First-principles data

cubic V4MnS8 in F-43m by r2SCAN meta-GGA → ρ_calc 3.60 g cm⁻³, formation energy with respect to competing phases -11 meV per atom, atomization energy per atom 4.65 eV per atom
cubic ScCoTe in F-43m by r2SCAN meta-GGA → volume per atom 18.2 A^3/atom
tetragonal TaO2Br in P4/mmm by r2SCAN meta-GGA → electronic dielectric constant 4.32, lowest optical phonon frequency at Γ 14 cm-1, ω_max(Γ) with LO–TO splitting 972 cm-1, average frequency ω_avg of the polar lattice vibrations 89 cm-1
cubic Bi3In in Pm-3m by r2SCAN+rVV10 → volume per atom 30.0 A^3/atom
hexagonal ordered Ga0.5Al0.5SiAs in P6_3mc by HSE06 hybrid DFT → n-type Fermi surface complexity factor Nv*K* from HSE06 14.3, HSE06 electron effective mass along the lightest direction 0.28 m₀, me* (HSE06, heaviest direction) 0.93 m₀, minimum same-k energy spacing from the lowest conduction band to the next near the conduction band minimum in HSE06 0.00 eV, assured n-type complexity factor calculated with the HSE06 hybrid functional 14.3, assured HSE06 electron DOS effective mass 2.15 m₀
BaMnFeF7 in P21/c, (10-1) surface by r2SCAN+U → E_surf 0.49 J/m²
Y4GaSe3 in Cmcm, spin-orbit: if heavy by r2SCAN meta-GGA → line resistivity at 8 nm linewidth and 300 K (square cross-section, r2SCAN with any spin-orbit coupling correction) 54.1 μΩ·cm
MgZnS2 in I-42d, temperature: 300 by HSE06 hybrid DFT → maximum directional lattice thermal conductivity κ_lat at room temperature (BTE with HSE06 force constants) 15.49 W/mK, Tr(κL)/3 of the isotope-pure crystal at room temperature from the phonon Boltzmann equation with HSE06 15.20 W/mK, 4-phonon scattering normalised by total scattering for heat-transporting modes at room temperature (phonon Boltzmann equation, HSE06 hybrid DFT) 8.5 %, MFP below which phonons contribute 50% of κ_lat at room temperature (HSE06, BTE) 185.7 nm, κL along a at room temperature (HSE06, BTE) 14.30 W/mK, lattice thermal conductivity along the b axis at room temperature from the Boltzmann transport equation with HSE06 14.30 W/mK